Ba2HgS5 (Pnma) was studied in HSE06+D3, where its theoretical lowest direct bandgap equals 2.71 eV.
Within BLYP, Ba4Ga4SnSe12 (P-421c) is found to have a theoretical band gap of 1.1 eV. In the lab, Ba4Ga4SnSe12 (P-421c) shows a band gap of 2.16 eV (tetragonal).